When the second transition state in the aqueous oxidation of the Si-H bond of Si(OH)3-H by H2O2 with HCl (3 further explicit waters, etchant at 1 mol/L, its parts already together, multistep oxidation; at this point: H-O forms, Si-H breaks, O-O breaks and 2 H transfers) is calculated with B3LYP-D4/C-PCM, the d(Si–H) for the bond to the leaving group is 1.553 Å and the imag. freq. (abs. value) is 572 cm-1.
When the reaction 1/2 F2(g) → F(surface) on Si(111) terminated with 1 ML F (one per top Si atom) and carrying an extra 10.4 F/nm² (1.15 nm² supercell) is calculated with rev-vdW-DF2//r²SCAN+rVV10 (remark: r2SCAN+rVV10 missed its lab check on metals; a rebuilt layer, which a real surface needn't reach), the mean reaction energy between zero coverage and this coverage is -3.84 eV and the avg. reaction energy, initial coverage 6.9 nm⁻², final coverage as stated is -4.05 eV.